Relaxed structures from a DFT study of interstitial H in amorphous In-Al-Zn oxide (In:Al:Zn = 3:1:2)

They can include metastable forms and reference structures, such as a clean host or a free molecule. Learned potentials proposed many of the starting structures, and made any amorphous part.

A periodic cell (Al11HIn33O88Zn22, charge -1), relaxed in HSE06:
155
Lattice="12.4592 0 0 0 12.4592 0 0 0 12.4592" pbc="T T T"
In 5.822 10.581 0.002
In 2.655 0.156 0.077
Zn 12.082 9.783 0.128
O 7.675 12.111 0.098
In 4.436 3.441 0.216
Zn 8.895 10.448 0.242
O 4.812 12.406 0.298
Zn 10.489 7.167 0.376
O 11.082 5.34 0.477
O 1.862 10.724 0.476
Zn 11.922 12.364 0.642
Al 0.347 4.97 0.694
Zn 8.805 0.96 1.02
O 5.894 2.053 0.982
O 0.284 3.236 1.141
O 8.34 4.136 1.439
O 11.453 8.444 1.394
In 3.314 6.648 1.583
O 2.802 8.668 1.617
O 1.256 6.033 1.671
O 8.861 7.02 1.684
O 10.558 0.819 1.783
O 3.354 4.124 1.821
O 5.358 5.753 1.815
Al 5.723 0.478 1.878
O 1.814 0.882 1.867
Zn 2.053 2.798 2.048
O 12.141 11.002 2.022
Zn 7.103 2.944 2.245
O 9.07 10.224 2.214
O 5.959 11.126 2.19
In 9.867 5.109 2.487
Zn 0.237 7.367 2.472
In 1.557 10.147 2.52
In 7.044 6.555 2.639
O 7.555 1.023 2.697
In 11.872 2.049 2.932
In 9.971 8.458 2.995
O 4.52 0.757 3.146
O 6.151 8.299 3.159
In 10.511 11.527 3.277
O 11.025 6.643 3.425
In 7.273 10.043 3.451
In 4.538 4.853 3.565
Zn 4.568 11.254 3.643
Zn 2.468 0.679 3.713
O 10.807 3.643 3.668
O 0.994 8.554 3.741
O 6.138 3.285 3.807
O 3.555 6.783 3.756
O 1.226 2.405 3.927
O 8.348 5.479 4.004
O 2.65 11.117 3.977
O 11.529 0.527 4.388
Al 7.882 0.779 4.442
O 10.764 9.816 4.519
O 8.559 11.589 4.52
O 3.576 3.467 4.68
O 1.304 5.196 4.717
O 8.475 8.513 4.653
Zn 11.989 5.732 4.847
Zn 2 7.139 4.916
In 4.963 8 4.882
O 5.604 10.21 4.931
In 4.9 1.933 4.968
Al 1.89 3.615 5.017
O 5.801 5.757 4.981
O 6.36 0.526 5.247
In 7.338 4.052 5.311
Zn 12.357 9.032 5.254
O 8.627 2.168 5.39
O 3.275 0.645 5.618
Zn 10.42 3.339 5.571
In 8.949 6.736 5.707
O 3.083 8.731 5.925
O 10.513 5.305 6.067
O 0.266 7.33 6.063
In 9.277 10.051 6.103
In 2.638 10.887 6.128
O 0.531 10.568 6.271
In 11.971 0.142 6.361
In 6.016 11.474 6.596
O 1.891 3.283 6.737
O 5.833 3.253 6.686
O 7.779 5.451 6.858
O 5.426 7.546 6.909
O 10.098 11.837 6.936
O 9.889 8.164 7.048
O 11.054 2.156 7.053
In 5.358 5.397 7.059
O 3.254 5.858 7.135
O 7.422 10.109 7.428
O 1.228 0.231 7.522
In 9.144 1.244 7.466
In 2.9 1.571 7.494
O 4.201 11.153 7.535
In 11.623 6.52 7.591
Al 1.997 4.764 7.718
In 3.382 7.891 7.831
O 7.21 0.446 7.865
O 0.29 4.907 8.024
Zn 0.24 10.008 8.076
Zn 6.551 8.418 8.201
Zn 6.471 2.414 8.36
Zn 12.008 3.175 8.507
O 8.457 2.966 8.693
O 2.084 9.488 8.833
In 8.256 5.194 8.884
O 12.056 8.277 8.921
O 6.094 5.021 9.046
O 10.254 5.986 9.116
O 7.859 7.461 9.248
In 9.863 8.2 9.219
O 4.803 8.665 9.216
In 7.741 11.37 9.195
O 2.568 4.332 9.329
O 12.006 11.233 9.412
O 1.006 2.246 9.461
H 2.093 3.493 9.509
O 2.117 6.904 9.495
In 1.011 0.167 9.644
O 9.351 10.178 9.624
In 4.062 10.631 9.595
O 9.499 0.344 9.701
Al 1.136 8.315 9.829
Zn 3.721 1.653 9.941
O 5.607 1.958 10.015
Al 10.474 11.39 10.201
Zn 9.515 2.215 10.28
O 6.03 11.361 10.343
O 11.158 3.247 10.438
O 2.924 12.204 10.363
Al 5.631 5.174 10.723
Al 2.472 5.66 10.752
Zn 10.605 5.056 10.861
Zn 4.565 7.871 10.997
O 8.617 5.146 11.107
O 3.999 4.934 11.249
O 9.833 7.96 11.301
O 6.004 6.738 11.403
In 7.847 7.492 11.415
In 6.487 1.025 11.535
In 0.646 2.728 11.462
O 0.946 8.833 11.47
O 1.071 4.865 11.554
O 4.056 9.675 11.639
O 0.491 0.649 11.705
O 2.955 2.196 11.771
O 6.308 4.013 11.818
O 8.426 2.227 11.911
O 2.978 7.17 11.948
O 10.655 11.068 11.949
Al 7.981 3.924 12.198
O 7.381 9.285 12.328
Al 2.506 9.077 12.392

A periodic cell (Al11In33O88Zn22), relaxed in r2SCAN:
154
Lattice="12.4592 0 0 0 12.4592 0 0 0 12.4592" pbc="T T T"
In 5.784 10.754 0.027
Al 2.465 9.455 0.051
Zn 11.878 9.701 0.121
O 7.573 12.229 0.068
Zn 8.812 10.599 0.16
O 4.803 0.174 0.292
O 10.966 5.262 0.347
Zn 10.313 7.047 0.298
Zn 11.828 12.397 0.492
In 4.897 4.027 0.627
Al 0.205 4.938 0.626
O 2.174 11.037 0.779
Zn 8.77 1.076 0.984
O 0.244 3.218 1.005
O 5.881 2.241 1.092
O 11.303 8.334 1.328
O 8.618 3.819 1.381
Zn 2.167 2.966 1.476
O 2.446 8.695 1.61
O 10.546 0.805 1.699
In 2.868 6.674 1.653
O 8.805 6.877 1.705
O 3.272 4.471 1.811
O 0.899 5.993 1.776
O 12.106 10.931 1.829
O 1.64 1.156 1.922
Al 5.699 0.639 1.95
O 5.896 5.214 2.032
O 8.966 10.212 2.094
O 5.841 11.25 2.191
Zn 7.141 3.148 2.37
In 9.923 5.013 2.481
Zn 0.081 7.484 2.556
O 7.529 1.073 2.662
In 1.486 10.294 2.683
In 12.144 1.934 2.846
In 9.818 8.41 2.892
In 7.1 6.601 3.003
O 5.999 8.338 3.003
In 10.439 11.479 3.119
O 4.447 0.838 3.254
In 7.16 10.07 3.364
Zn 2.49 0.898 3.645
O 11.098 3.619 3.625
O 10.933 6.63 3.569
In 4.545 4.904 3.661
O 3.492 6.788 3.677
Zn 4.495 11.356 3.715
O 0.943 8.61 3.807
O 6.256 3.31 4.01
O 8.48 5.289 4.064
O 11.515 0.397 4.238
O 2.562 11.357 4.209
Al 7.929 0.738 4.367
O 3.559 3.307 4.433
O 10.63 9.743 4.398
O 8.537 11.521 4.414
O 1.154 2.074 4.503
O 8.331 8.31 4.513
Zn 12.038 5.489 4.729
O 1.392 5.082 4.803
O 5.834 6.015 4.886
In 4.916 8.101 4.862
O 5.534 10.245 4.905
Zn 1.958 7.089 4.962
Al 1.975 3.493 5.12
O 6.431 0.505 5.165
In 5.023 2.034 5.161
Zn 12.109 8.868 5.233
O 8.774 2.066 5.353
Zn 10.63 3.151 5.46
In 7.599 3.92 5.454
In 9.194 6.673 5.629
O 3.009 8.593 5.914
O 0.247 7.248 6.041
In 9.164 10.056 6.028
O 10.633 5.12 6.099
In 12.012 0.02 6.2
O 0.33 10.398 6.232
In 2.468 10.659 6.3
O 4.187 0.787 6.6
In 5.817 11.629 6.617
O 5.928 3.383 6.736
O 2.351 3.281 6.839
O 7.857 5.524 6.825
O 10.1 11.789 6.838
O 5.443 7.666 6.919
O 11.2 2 6.97
In 5.539 5.541 7.023
O 9.924 8.225 6.96
O 3.401 5.853 7.24
In 9.194 1.164 7.417
O 7.336 10.195 7.367
O 1.398 12.382 7.351
O 4.179 10.72 7.538
In 11.777 6.342 7.598
In 2.704 1.49 7.755
O 7.173 0.525 7.869
Al 2.23 4.704 7.893
In 3.454 7.899 7.897
O 0.482 4.751 8.011
Zn 0.061 9.776 7.989
Zn 6.567 8.513 8.205
Zn 12.143 3.033 8.349
Zn 6.51 2.42 8.359
O 8.525 2.957 8.582
In 8.341 5.173 8.847
O 2.027 9.478 8.776
O 6.184 5.066 9.028
O 12.08 8.153 8.998
O 10.336 5.968 9.054
In 9.882 8.165 9.147
O 1.176 1.923 9.201
O 7.864 7.464 9.207
In 7.668 11.396 9.159
O 11.916 11.094 9.291
O 4.844 8.595 9.375
O 2.646 4.237 9.506
O 9.521 0.33 9.575
O 2.153 6.916 9.582
O 9.259 10.143 9.558
In 4.094 10.601 9.632
In 1.004 12.311 9.651
O 5.366 2.039 9.882
Al 1.174 8.347 9.893
Al 10.405 11.341 10.101
Zn 9.583 2.192 10.164
O 11.299 3.167 10.224
O 5.971 11.472 10.334
O 2.932 12.195 10.289
Zn 3.816 2.999 10.351
Zn 10.73 4.987 10.744
Al 5.789 5.228 10.695
Al 2.527 5.619 10.799
O 8.769 5.067 11.006
In 0.741 2.754 11.203
Zn 4.513 7.85 11.177
O 4.161 4.834 11.258
In 7.8 7.667 11.349
O 9.821 8.039 11.27
In 6.344 1.2 11.496
O 1.027 4.91 11.526
O 6.03 6.739 11.524
O 1.019 9.129 11.48
O 0.508 0.645 11.609
O 8.436 2.166 11.725
O 6.502 4.008 11.72
O 4.046 9.696 11.729
O 10.594 11.091 11.857
O 2.79 2.437 11.987
O 2.993 6.963 12.032
Al 8.178 3.871 12.142
O 7.316 9.424 12.255
In 2.677 0.365 12.435
